Simulation summary

Q: What does HSE06 on r2SCAN+rVV10 geometries give for wurtzite AlN doped with 8.33% B on the cation sites (fully relaxed, one Al₄₄B₄N₄₈ SQS, uniform switching through the layered hexagonal (P6_3/mmc) structure)?
A: The theoretical energy gap (at the transition state) is 4.40 eV.